## low-cristobalite SiO2(101) with 4.9 single silanol groups per square nanometre, reaction O-Co(C5H5)* + N2H4 → O-Co(NHNH2)* + CpH (co-reactant's ligand exchange; following O-H* + CoCp2 → O-Co(C5H5)* + CpH; the grafted Co is bonded to one O and one OH of the surface), A = 1.63 nm² per surface cell
rev-vdW-DF2//r2SCAN+rVV10 results
remark: r2SCAN+rVV10 missed its lab check on barriers; a lower path may exist; a spin crossing wasn't calculated; the reference surface isn't in its lowest form
activation energy with respect to the adsorbed reactant: 1.34 eV
Ea,rev (from adsorbed products): 0.67 eV

## otherwise H-covered diamond(001)-2×1, reaction C2H2(g) → C2H2* (addition to dangling bonds; one C atom bonds to the bare site) at a bare C atom, a neighbouring C bears H, 1.01 nm² cell
rev-vdW-DF2//r2SCAN+rVV10 results
remark: r2SCAN+rVV10 missed its lab check on barriers
activation energy with respect to the adsorbed reactant: 0.20 eV
energy of the transition state above the separated reactants: -0.03 eV
reverse barrier: 1.37 eV

## H-terminated Ge(100)-(2×1) (one H per dimer atom), etch step (*Ge)GeF3 → *GeF + GeF2(g) (GeF2 leaving; once the site has reacted with 2 HF), simulation cell of 1.28 nm²
RPBE//r2SCAN+rVV10 results
remark: r2SCAN+rVV10 missed its lab check on barriers
reaction barrier height: 0.70 eV
effective barrier (largest energy rise from an earlier to a later state along the pathway, including desorption): 0.70 eV

## amorphous Zn2SiO4, reaction Si-O + NH3 → Si-NH2 + H-O of one molecule with one Si-O bond, mean over 3 typical bonds
r2SCAN+rVV10 results
remark: barely checked against measurements; a learned potential made the glass; probably about 0.2 eV too low, to judge by coupled cluster on molecules; the search is unsure in glasses with a metal; at some sites the attacked bond doesn't fully break; includes the molecule's move from another atom, where it may react more easily; at some sites a higher saddle may lie on the way
activation barrier ΔE‡ referenced to the molecule's most stable precursor state at the bond: 1.59 eV

## InF3 (01-12) surface, ligand transfer F* + GaCl3 → Cl* + GaFCl2, which hands Cl to a top In atom (originally bonded to 6 F), surface area of 1.17 nm² per cell
ωB97M-V//r2SCAN+rVV10 results
remark: r2SCAN+rVV10 missed its lab check on barriers; a higher saddle may lie on the way
reaction barrier with respect to the adsorbed reactant: 0.75 eV
ΔETS (relative to the separated reactants): -0.97 eV
reverse activation barrier relative to the adsorbed products: 0.14 eV

## β-Si3N4(0001) terminated with 6.0 NH2 and 6.0 NH groups per nm², reaction N-WCl4* + N2H4 → N-WCl3(NHNH2)* + HCl (co-reactant's ligand exchange; following N-H* + WCl5 → N-WCl4* + HCl; the grafted W is bonded to one N of the surface; one surface proton has also moved), A = 1.50 nm² per surface cell
r2SCAN+rVV10 results
remark: this method missed its lab check on barriers; a lower path may exist
activation energy with respect to the adsorbed reactant: 1.23 eV
energy of the transition state above the separated reactants: 0.12 eV
reverse barrier from an intermediate: 0.93 eV
overall reaction barrier, maximum energy rise from any state to a subsequent state, including product desorption: 1.67 eV

## clean InAs(001)-β2(2×4), reaction Ga(C2H5)3(g) → Ga(C2H5)2* + C2H5* (dissociative adsorption) at the two atoms of one dimer (bare As and bare As), the dimer is a top one, 2.96 nm² cell
HSE06-D3(BJ)//r2SCAN+rVV10 results
remark: r2SCAN+rVV10 missed its lab check on barriers
activation energy with respect to the adsorbed reactant: 1.22 eV
energy of the transition state above the separated reactants: 0.02 eV
reverse barrier: 2.01 eV
ΔE‡_overall, largest rise from any state to a subsequent one: 1.22 eV

## amorphous Hf2Si2O5N2, reaction Hf-O + H2 → Hf-H + H-O of one molecule with one Hf-O bond, at one 2.33 Å bond picked as typical, with the attacked Hf bonded to 5 O and 2 N, and the leaving O to 1 Si and 2 Hf at angles of 87° and 108° to the bond
r2SCAN+rVV10 results
remark: barely checked against measurements; a learned potential made the glass; probably about 0.2 eV too low, to judge by coupled cluster on molecules; the search is unsure in glasses with a metal; includes the molecule's move from another atom, where it may react more easily; the attacked bond doesn't fully break
activation barrier ΔE‡ referenced to the molecule's most stable precursor state at the bond: 1.37 eV

## H-terminated Si(100)-(2×1) with one H per dimer atom, reaction Si-H* + FeCp2 → Si-Fe(C5H5)* + CpH (ligand exchange on a hydrogen-ended surface), A = 1.18 nm² per surface cell
rev-vdW-DF2//r2SCAN+rVV10 results
remark: not checked against measurements; a spin crossing wasn't calculated
activation energy with respect to the adsorbed reactant: 1.95 eV
energy of the transition state above the separated reactants: 1.44 eV
reverse barrier from an intermediate: 0.17 eV

## bare β-Mo2N(001), etch step *NH2 + *NH → *N + NH3(g) (NH3 forming from NH2 and a neighbouring NH; once the site has reacted with 3 HBr), 1.44 nm² cell
RPBE//r2SCAN+rVV10 results
remark: not checked against measurements; its electronic state is in doubt; other bonds change too; r2SCAN+rVV10's magnetism here may be an artefact; the initial surface may have a lower form; the surface is metastable, as it has a lower form
barrier height: 1.75 eV
reverse activation barrier relative to the adsorbed products: 1.55 eV

## hydroxylated bixbyite In2O3(111) with 3.4 bridging OH/nm², reaction O-GaCl2* + H2O → O-GaCl(OH)* + HCl (co-reactant's ligand exchange; following O-H* + GaCl3 → O-GaCl2* + HCl; the grafted Ga is bonded to one O and one OH of the surface), A = 1.78 nm² per surface cell
HSE06-D3(BJ)//r2SCAN+rVV10 results
remark: r2SCAN+rVV10 missed its lab check on barriers; a lower path may exist; the barrier may be largely the molecule's release from another site
activation energy with respect to the adsorbed reactant: 1.41 eV
energy of the transition state above the separated reactants: 0.38 eV
reverse barrier from an intermediate: 0.18 eV
overall reaction barrier, maximum energy rise from any state to a subsequent state, including product desorption: 1.75 eV

## H-terminated AlN(0001) apart from the reaction site, reaction AlCl3(g) + NH2* → NH(AlCl2)* + HCl(g) (exchange with a surface group; the two bonds swap partners) at a surface Al atom, 75% H coverage of the top-layer atoms, H bonded to a neighbouring Al, lateral cell area 1.00 nm²
ωB97M-V//r2SCAN+rVV10 results
remark: not checked against measurements; a higher saddle may lie on the way; a lower path may exist; no saddle was found; the surface rearranged as it relaxed
reaction barrier referenced to the starting point of the path: 3.22 eV

## bare RuO2 film surface, (110) orientation, reaction H2S → SH* + H* (dissociative adsorption), A = 1.18 nm² per surface cell
r2SCAN+rVV10 results
remark: this method missed its lab check on barriers; no saddle was found; r2SCAN+rVV10's magnetism here may be an artefact
reaction barrier referenced to the starting point of the path: 0.00 eV

## bare cubic TaN(100), distorted, etch step HBr(g) → Br (on 1 Ta) + H (on 1 N) (HBr splitting its H-Br bond, starting over Ta and N), 1.54 nm² cell
r2SCAN+rVV10 results
remark: not checked against measurements; no saddle was found; the ideal slab's distortion is peculiar to this cell
activation energy referenced to the starting configuration of the path: 0.00 eV

## clean Ge(001)-(2×1) apart from the reaction site, reaction F* + H* → HF(g) (recombinative desorption) at neighbouring atoms of two dimers in one row (Ge-F and Sn-H), A = 2.56 nm² per surface cell
RPBE//r2SCAN+rVV10 results
remark: r2SCAN+rVV10 missed its lab check on barriers
forward activation energy: 1.20 eV
Ea,rev (from adsorbed products): 0.74 eV

## otherwise unpassivated Si(001)-(2×1) with Ge in the topmost layer, reaction SiHCl2* → SiCl2* + H* (decomposition of an adsorbed fragment; the group's H moves to a surface Ge atom that is two bonds from its site) at the two atoms of one dimer (Ge-SiHCl2 and Ge-H), A = 2.36 nm² per surface cell
HSE06-D3(BJ)//r2SCAN+rVV10 results
remark: r2SCAN+rVV10 missed its lab check on barriers; a bare dimer is flat rather than buckled in some state; a lower path may exist; a spin crossing wasn't calculated; its electronic state is in doubt; the reference surface relaxed to a lower form
forward activation energy: 1.33 eV
reverse barrier: 0.49 eV

## 2×1 reconstructed (001) surface of 3C-SiC covered with H, reaction Al(CH3)3(g) + H* → Al(CH3)2* + CH4(g) (exchange with a surface group; the two bonds swap partners) at a surface Si atom, A = 1.52 nm² per surface cell
ωB97M-V//r2SCAN+rVV10 results
remark: not checked against measurements
activation energy with respect to the adsorbed reactant: 1.64 eV
energy of the transition state above the separated reactants: 1.08 eV
Ea,rev (from adsorbed products): 1.76 eV
overall reaction barrier, maximum energy rise from any state to a subsequent state, including product desorption: 1.64 eV

## otherwise clean InP(110), reaction SH* → S* + H* (decomposition of an adsorbed fragment; the group's H moves to a surface P atom that is three or more bonds from its site, and its S atom bonds to a surface In atom that is two bonds from its site) at two bonded surface atoms (In-SH and P-H), 1.47 nm² cell
RPBE//r2SCAN+rVV10 results
remark: r2SCAN+rVV10 missed its lab check on barriers
reaction barrier referenced to the starting point of the path: 0.61 eV
activation energy of the reverse step, largest rise from a minimum to a saddle: 0.05 eV

## ZnF2 (110) surface, ligand transfer F* + SiBr4 → Br* + SiFBr3, which hands Br to a top Zn atom (originally bonded to 5 F), surface area of 1.65 nm² per cell
r2SCAN+rVV10 results
remark: this method missed its lab check on barriers
reaction barrier with respect to the adsorbed reactant: 0.70 eV
ΔETS (relative to the separated reactants): -0.25 eV
reverse activation barrier relative to the adsorbed products: 1.14 eV

## amorphous InGaZnO4 surface with an OH density of 6.9 nm⁻², reaction O-WCl4* + H2O → O-WCl3(OH)* + HCl (co-reactant's ligand exchange; following O-H* + WCl5 → O-WCl4* + HCl; the grafted W is bonded to one O and one OH of the surface), A = 1.16 nm² per surface cell
HSE06-D3(BJ)//r2SCAN+rVV10 results
remark: r2SCAN+rVV10 missed its lab check on barriers; a higher saddle may lie on the way; a lower path may exist; its electronic state is in doubt; one patch of a glass that a learned potential made; the barrier may be largely the molecule's release from another site; the reference surface relaxed to a lower form; the starting fragment isn't quite the equation's
activation energy with respect to the adsorbed reactant: 1.36 eV
energy of the transition state above the separated reactants: 0.39 eV
reverse barrier from an intermediate: 0.09 eV

## otherwise clean AlAs(001)-c(4×4)β, reaction C2H5* → H* + C2H4(g) (β-hydride elimination; the group's β H atom goes to the As atom that bore the alkyl) at the two atoms of one dimer (As-C2H5 and bare As), site: central dimer of a block, cell area: 1.28 nm²
HSE06-D3(BJ)//r2SCAN+rVV10 results
remark: not checked against measurements; other bonds change too; the surface rearranged as it relaxed
reaction barrier referenced to the starting point of the path: 2.02 eV
Ea,rev (from adsorbed products): 0.66 eV

## amorphous Si2N2O terminated with 1.7 NH2, 3.4 OH and 3.4 NH groups per nm², etch step (*NH)(*O)SiF2 + HF(g) + H2O(g) → (*NH)SiF3 + *OH + H2O(g) (HF breaking the Si-O back bond, with H2O as the proton's relay; once the site has reacted with 1 HF), reacting Si with initial Si–F 1.58, 1.60 Å, Si–O 1.62 Å and Si–N 1.68 Å, 1.62 Å bond cleaved, 1.18 nm² supercell
r2SCAN+rVV10 results
remark: this method missed its lab check on barriers; a higher saddle may lie on the way; a lower path may exist; its edge-sharing tetrahedra may be unusually reactive; one patch of a glass that a learned potential made; one site of one small amorphous model; the saddle covers only a later part of the step; the surface is metastable, as it has a lower form
reaction barrier measured from the adsorbed initial state: 3.02 eV
ΔETS vs. isolated reactants: 1.30 eV

## LaCl3 (10-10) surface, ligand transfer Cl* + Hhfac → hfac* + HCl, which hands hfac to a top La atom (originally bonded to 8 Cl), surface area of 1.96 nm² per cell
RPBE//r2SCAN+rVV10 results
remark: r2SCAN+rVV10 missed its lab check on barriers
reaction barrier with respect to the adsorbed reactant: 0.44 eV
ΔETS (relative to the separated reactants): 0.70 eV
reverse activation barrier relative to the adsorbed products: 0.29 eV
overall activation energy with desorption included, taken as the largest climb from any state to a later one: 0.70 eV

## α-AlF3(01-12) at its sixfold site, ligand transfer F* + HBr → Br* + HF, which hands Br to a top Al atom (originally bonded to 6 F), 1.92 nm² cell
r2SCAN+rVV10 results
remark: this method missed its lab check on barriers; a higher saddle may lie on the way; a lower path may exist
reaction barrier with respect to the adsorbed reactant: 1.25 eV
ΔETS (relative to the separated reactants): 0.24 eV
reverse activation barrier relative to the adsorbed products: 1.45 eV
overall activation energy with desorption included, taken as the largest climb from any state to a later one: 1.59 eV

## hydroxylated α-Al2O3(0001) (15.3 bridging OH nm⁻²), reaction O-H* + SiMe(OMe)3 → O-SiMe(OMe)2* + MeOH (first ligand exchange), in-plane supercell area of 1.37 nm²
r2SCAN+rVV10 results
remark: this method missed its lab check on barriers; the saddle may be that of another motion
ΔE‡ relative to the adsorbed reactants: 0.90 eV
ΔETS (vs. separated reactants): 0.03 eV
activation barrier for the reverse reaction, starting from the adsorbed products: 1.08 eV
effective barrier with desorption included (largest climb from any state to a later one along the reaction path): 0.90 eV

## amorphous silicon oxycarbide with 9% C and no H (modelled as Si42C10O64), reaction Si-C + CH3OH → Si-OCH3 + H-C of one molecule with one Si-C bond, at the bond with the lowest transition state found
rev-vdW-DF2 on r2SCAN+rVV10 geometries results
remark: barely checked against measurements; the glass is a bond-switching model; probably about 0.2 eV too low, to judge by coupled cluster on molecules
activation barrier ΔE‡ referenced to the molecule's most stable precursor state at the bond: 0.81 eV

## bare monoclinic HfO2(-111), ligand transfer O* + WOF4 → O-WOF3* + F*, which hands F to a top Hf atom (originally bonded to 6 O), 1.31 nm² cell
rev-vdW-DF2//r2SCAN+rVV10 results
remark: not checked against measurements; a higher saddle may lie on the way; the saddle covers only part of the step; the saddle may be that of another motion
reaction barrier with respect to the adsorbed reactant: 0.44 eV
ΔETS (relative to the separated reactants): -2.36 eV
reverse barrier: 0.13 eV

## LiF (100) surface, ligand transfer F* + SiH4 → H* + SiH3F, which hands H to a top Li atom (originally bonded to 5 F), surface area of 1.18 nm² per cell
rev-vdW-DF2//r2SCAN+rVV10 results
remark: r2SCAN+rVV10 missed its lab check on barriers; no saddle was found; the product has a lower form
reaction barrier with respect to the adsorbed reactant: 3.43 eV
overall activation energy with desorption included, taken as the largest climb from any state to a later one: 3.43 eV

## bare Cu(110), reaction N2H4 → NH2* + NH2* (dissociative adsorption), 1.08 nm² cell
r2SCAN+rVV10 results
remark: this method missed its lab check on barriers; a structure isn't fully relaxed
activation energy with respect to the adsorbed reactant: 0.86 eV
energy of the transition state above the separated reactants: -0.65 eV
reverse barrier: 2.65 eV

## bare GaP(110), etch step CF4(g) → CF3 (near the surface, with no covalent bond to it) + F (on 1 Ga) (CF4 breaking its C-F bond), 1.25 nm² cell
rev-vdW-DF2//r2SCAN+rVV10 results
remark: not checked against measurements; a spin crossing wasn't calculated
reaction barrier with respect to the adsorbed reactant: 1.93 eV
ΔETS (relative to the separated reactants): 1.77 eV
max_(i<j) (Ej − Ei) along the reaction path: 1.93 eV

## clean anatase TiO2 (001) slab, etch step *TiF2 + HF(g) → *TiF2-F + H (on 1 F) (HF splitting its H-F bond; once the site has reacted with 2 HF), surface area of 1.28 nm² per cell
rev-vdW-DF2//r2SCAN+rVV10 results
remark: not checked against measurements; a barrierless path may exist; a higher saddle may lie on the way; a lower path may exist; the saddle may be that of another motion; the surface is metastable, as it has a lower form
reaction barrier with respect to the adsorbed reactant: 1.15 eV
ΔETS (relative to the separated reactants): 0.48 eV

## amorphous MgAl2O4, reaction Mg-O + HF → Mg-F + H-O of one molecule with one Mg-O bond, at one 2.01 Å bond picked for a low transition state, with the attacked Mg bonded to 5 O, and the leaving O to 2 Al and 1 Mg at angles of 98° and 151° to the bond
r2SCAN on r2SCAN+rVV10 geometries results
remark: barely checked against measurements; a learned potential made the glass; other bonds change too; probably about 0.2 eV too low, to judge by coupled cluster on molecules; the search is unsure in glasses with a metal; includes the molecule's move from another atom, where it may react more easily; the attacked bond doesn't fully break
activation barrier ΔE‡ referenced to the molecule's most stable precursor state at the bond: 0.12 eV